compound & symmetry & system & method & electronic density of states near the Fermi level (within about 0.4 eV) [states/eV per atom] \\
\hline
ZrPd2Sb & P63/mmc & neutral Pd vacancy, 32-atom cell & r2SCAN & 0.469 \\